Calculated properties

Within r2SCAN + T-matrix and Boltzmann transport, antimony incorporated on the carbon sublattice in zinc-blende SiC (charge state +1, free-carrier scattering neglected, defect concentration 1 × 10²⁰ cm⁻³) (remark: this method missed its lab check on dopants that give free carriers; the defect's scattering is probably a little low) is found to have a mean phonon-defect scattering rate (2 THz) of 1.7 ns⁻¹, a mean phonon-defect scattering rate (3 THz) of 22 ns⁻¹, a mean phonon-defect scattering rate (4 THz) of 600 ns⁻¹, a mean phonon-defect scattering rate (6 THz) of 85 ns⁻¹, a mean phonon-defect scattering rate (8 THz) of 120 ns⁻¹ and a mean phonon-defect scattering rate (12 THz) of 110 ns⁻¹.
Within r2SCAN + T-matrix and Boltzmann transport, niobium on a lattice site in cubic diamond (C) (charge state -1, 2 unpaired electrons, free-carrier scattering neglected, defect concentration 1 × 10²⁰ cm⁻³) (remark: this method missed its lab check on dopants that give free carriers; leaves out scattering by the defect's spin or reorientation) is found to have a mean phonon-defect scattering rate (4 THz) of 17 ns⁻¹, a mean phonon-defect scattering rate (6 THz) of 220 ns⁻¹, a mean phonon-defect scattering rate (8 THz) of 43 ns⁻¹, a mean phonon-defect scattering rate (12 THz) of 70 ns⁻¹, a mean phonon-defect scattering rate (16 THz) of 160 ns⁻¹ and a mean phonon-defect scattering rate (24 THz) of 130 ns⁻¹.